First-principles data

| Compound | Space group | Case | Method | Energy of substitution [eV] |
|---|---|---|---|---|
| orthorhombic barium uranate (BaUO4) | Pbcm, No. 57 | strontium dopant on a barium site, 1 out of 4 | r2SCAN | 0.11 |